## trigonal ordered SrAl0.25Ga0.75SiH [P3m1]
PBEsol results
average volume per atom: 18.2 Å^3/atom

## orthorhombic iron bismuth iodide (FeBiI) [Pmn21], (100)-oriented surface, 5.6 Å thick film
PBEsol results
average distance from each atom to its closest neighbor: 2.516 Å
vertical distance between the film's topmost and bottommost nuclei: 3.834 Å
minimum atomic pair distance r_min: 2.431 Å

## hexagonal MgBC [P-6m2]
PW91 results
N(E) within ~0.2 eV of E_F: 0.163 states/eV per atom
mean Fermi speed: 11.74 10⁵ m/s

## (100)-oriented tetragonal intermetallic Ni3Fe surface [I4/mmm], 3.5 Å thick film
PBE results
average distance from each atom to its closest neighbor: 2.407 Å
vertical distance between the film's topmost and bottommost nuclei: 1.667 Å
minimum atomic pair distance r_min: 2.405 Å

## monoclinic Sn2GeZnO4 [Pm], free-standing 2D crystal, 2-layer slab
rVV10 results
remark: doubtful
electron affinity χ: 2.90 eV

## gamma′-Co3Nb, V_Nb⁰, 32-atom simulation cell, Co-rich chemical potentials
PBE results
remark: doubtful: it includes the strain energy of another functional's geometry
formation energy: 2.74 eV

## orthorhombic ordered Mg0.375Zn0.625O [Amm2], Ni_Zn (site 1 of 3), x_Ni = 20%
LDA results
net μ_spin per cell: 2.004 μ_B
largest atomic spin magnetic moment: 1.466 μ_B

## TiP2S6 [Fdd2], neutral Ti interstitial, 36-atom cell
HSE06 results
remark: doubtful
calculated largest E_g near the Fermi energy: 0.820 eV